Computed values

We ran r²SCAN+rVV10 on CaMg₂Mn₆P₆ (space group P3̄m1) and found that its E_form is -0.75 eV/atom.

We ran r2SCAN on ZnCl2 (space group P42/nmc) and found that its E_form is -1.38 eV/atom. As measured, ZnCl2 (phase not stated) has a formation enthalpy of -415.05 kJ/mol (298.15 K).

When CrMnSb (space group P4₂/mmc) is calculated with r2SCAN, the E_form is -0.01 eV/atom.

When NiMn₂FeSe₄ (space group I4̄) is calculated with r2SCAN, the E_form is -0.59 eV/atom.

We ran r2SCAN on BaSrZrTiN4 (space group P4mm) and found that its E_form is -1.54 eV/atom.

We ran r2SCAN on Cr₂BeB₂ (space group Immm) and found that its E_form is -0.32 eV/atom.

We ran r²SCAN+rVV10 on K2SnO3 (space group Cmc21) and found that its E_form is -1.83 eV/atom.

When CsBiAlF₇ (space group P3) is calculated with r2SCAN, the E_form is -3.19 eV/atom.

When Ti₄H₇ (space group P4̄3m) is calculated with r2SCAN, the E_form is -0.52 eV/atom.

We ran r2SCAN on RbPbCl₃ (rubidium lead trichloride) (space group Im3̄) and found that its E_form is -1.73 eV/atom.

When AgFe₅O₈ (space group F4̄3m) is calculated with r²SCAN+U, the E_form is -1.43 eV/atom.

When SrCaLu₂O₅ (space group Cmcm) is calculated with r2SCAN, the E_form is -3.52 eV/atom.